Simulation summary

SmCuZnGe<sub>2</sub> (space group P4/nmm, no. 129) was studied in DFT (r2SCAN), where its density ρ equals 7.85 g cm⁻³, its decomposition energy (negative if stable) equals 43 meV per atom and its density of states at the Fermi level equals 0.43 per eV per atom.